Simulation summary

Crystal	Space group	Case	Theory	Remark	Result
Mg3Y3Au2Ga	P-62m	(10-10) surface, 19.7 Å film	hybrid DFT (HSE06)	-	calculated band gap 0.00 eV
AlB2As3	P3m1	Si substituting for As (SiAs) (next to 3 Al and 1 B), 1 in 27	r2SCAN+D4	-	calculated gap between filled and empty levels 0.000 eV
InAl2As3	Pmn2_1	-	HLE17	-	hole mass (harmonic mean over directions) 0.427 m_e
PbClI	P4/nmm	(100) surface, 14.2 Å film	DFT (PBEsol)	-	calculated band gap 2.60 eV
CaLa3Te4	Cmmm	neutral Ca-on-La antisite (site 1 of 2), 32-atom cell, from the pure elements	SevenNet-0 (machine-learned potential)	-	formation energy -0.24 eV
Ti2CuAl3	P6_3/mmc	-	EAM (force field)	doubtful: it relaxed to a cell whose proportions differ from the given one's by over 8%	shear modulus (Hill average) 21.49 GPa; Young's modulus (Hill average) 58.54 GPa; elastic constant C11 101.4 GPa; elastic constant C12 52.13 GPa; elastic constant C13 57.57 GPa; elastic constant C33 100.2 GPa
ZrWMo2S8	P-6m2	-	r2SCAN+D3(BJ)	-	lattice constant a 3.261 Å; lattice constant c 24.66 Å
Ba4NiO6	R-3c	neutral interstitial Li atom (Li_i), 44-atom cell	hybrid DFT (HSE06)	-	calculated widest gap near the Fermi level 2.381 eV; calculated gap between filled and empty levels 2.381 eV; net spin moment of the cell 1 μB; largest spin moment on one atom 0.924 μB
TiPt4Se8Te2	P3m1	neutral Se antisite on the Pt site (SePt) (site 3 of 4), 45-atom cell, from the pure elements	SevenNet-l3i5 (machine-learned potential)	doubtful: it includes the strain energy of another functional's geometry	formation energy 1.52 eV
BaIrPtS5O	P1	-	DFT (PBEsol)	-	magnetic moment 0.08 μB per atom
ZrP2O6F2	P-3m1	two-dimensional crystal, 1 layer	HSE06+D3	-	calculated band gap 6.16 eV
Ca2BiSbO6	R3	neutral O vacancy (4-fold site), 40-atom cell	DFT (PBEsol)	-	calculated widest gap near the Fermi level 0.702 eV; calculated gap between filled and empty levels 0.702 eV